First-principles data

| Compound | Space group | System | Method | Remark | Relaxation volume ΔV_rel of the -2 charge state, Fermi energy at the valence band edge [Å3] | Relaxation volume in charge state -2 with the Fermi level at the conduction band minimum [Å3] | Change in formation energy per unit tensile biaxial strain in the (001) plane for charge state -2 with the Fermi level at the valence band maximum [meV/%] | Strain derivative of the defect formation energy for uniaxial stress along [110] (tensile strain positive), charge state -2, EF at the VBM, minimum over defect orientations [meV/%] | Maximum strain derivative of the defect formation energy over orientations, uniaxial tension along [110], charge state -2, Fermi level at the VBM [meV/%] |
|---|---|---|---|---|---|---|---|---|---|
| cubic Y2O3 | Ia-3 | O self-interstitial, charge-state-specific ground-state geometry | DFT-r2SCAN | not checked against measurements | 10.9 | 2.2 | -100 | -53 | -28 |